Calculated properties

r2SCAN+rVV10 run on C14H10N2O9Re2 (P-1) finished: 2p orbital population per N atom (occupied states) = 3.6, occupied N 2p band center relative to the valence band maximum = -5.43 eV, 1s orbital population per H atom (occupied states) = 0.7, occupied H 1s band center relative to the valence band maximum = -5.65 eV, 5d orbital population per Re atom (occupied states) = 5.9, occupied Re 5d band center relative to the valence band maximum = -2.61 eV
DFT (r2SCAN) run on ZnO (P63mc) finished: 3d orbital population per Zn atom (occupied states) = 9.9, occupied Zn 3d band center relative to the valence band maximum = -4.64 eV, 2p orbital population per O atom (occupied states) = 5.4, occupied O 2p band center relative to the valence band maximum = -3.14 eV
r2SCAN+U run on Mo2Si4O7(PO4)4 (P-1) finished: 4d orbital population per Mo atom (occupied states) = 3.5, occupied Mo 4d band center relative to the valence band maximum = -4.28 eV, 3p orbital population per Si atom (occupied states) = 0.9, occupied Si 3p band center relative to the valence band maximum = -6.93 eV, 3p orbital population per P atom (occupied states) = 1.1, occupied P 3p band center relative to the valence band maximum = -6.49 eV
DFT (r2SCAN) run on YAu3Zn3 (R-3) finished: 4d orbital population per Y atom (occupied states) = 2.4, occupied Y 4d band center relative to the Fermi level = -2.92 eV, 5d orbital population per Au atom (occupied states) = 9.7, occupied Au 5d band center relative to the Fermi level = -5.15 eV, 3d orbital population per Zn atom (occupied states) = 10, occupied Zn 3d band center relative to the Fermi level = -7.71 eV
DFT (r2SCAN) run on Bi12GaO20 (I23) finished: 6s orbital population per Bi atom (occupied states) = 1.7, occupied Bi 6s band center relative to the Fermi level = -8.05 eV, 6p orbital population per Bi atom (occupied states) = 1.4, occupied Bi 6p band center relative to the Fermi level = -3.29 eV, 4s orbital population per Ga atom (occupied states) = 0.5, occupied Ga 4s band center relative to the Fermi level = -5.05 eV
DFT (r2SCAN) run on PbGa2O4 (Ama2) finished: 4p orbital population per Ga atom (occupied states) = 0.8, occupied Ga 4p band center relative to the valence band maximum = -3.27 eV, 2p orbital population per O atom (occupied states) = 5.0, occupied O 2p band center relative to the valence band maximum = -2.17 eV
DFT (r2SCAN) run on Bi6O8F (R-3) finished: 6s orbital population per Bi atom (occupied states) = 1.8, occupied Bi 6s band center relative to the Fermi level = -11.37 eV, 6p orbital population per Bi atom (occupied states) = 1.5, occupied Bi 6p band center relative to the Fermi level = -6.07 eV, 2p orbital population per O atom (occupied states) = 4.7, occupied O 2p band center relative to the Fermi level = -5.29 eV
DFT (r2SCAN) run on Zn3InGaO6 (Cm) finished: 4s orbital population per Ga atom (occupied states) = 0.5, occupied Ga 4s band center relative to the valence band maximum = -6.50 eV, 4p orbital population per Ga atom (occupied states) = 0.8, occupied Ga 4p band center relative to the valence band maximum = -4.52 eV, 2p orbital population per O atom (occupied states) = 5.2, occupied O 2p band center relative to the valence band maximum = -2.94 eV
DFT (r2SCAN) run on cubic double perovskite Ba2YNbO6 finished: 2p orbital population per O atom (occupied states) = 5.1, occupied O 2p band center relative to the valence band maximum = -1.66 eV
DFT (r2SCAN) run on LaPdAsO (P4/nmm) finished: 4s orbital population per As atom (occupied states) = 1.6, occupied As 4s band center relative to the Fermi level = -11.64 eV, 4p orbital population per As atom (occupied states) = 3.6, occupied As 4p band center relative to the Fermi level = -3.64 eV, 2p orbital population per O atom (occupied states) = 4.7, occupied O 2p band center relative to the Fermi level = -4.09 eV
DFT (r2SCAN) run on ZnPdRh2O6 (Cmmm) finished: 3d orbital population per Zn atom (occupied states) = 9.9, occupied Zn 3d band center relative to the Fermi level = -5.62 eV, 4d orbital population per Pd atom (occupied states) = 8.3, occupied Pd 4d band center relative to the Fermi level = -2.92 eV, 4d orbital population per Rh atom (occupied states) = 7.0, occupied Rh 4d band center relative to the Fermi level = -3.00 eV
DFT (r2SCAN) run on ScCoGe (Pnma) finished: 4p orbital population per Ge atom (occupied states) = 3.3, occupied Ge 4p band center relative to the Fermi level = -3.28 eV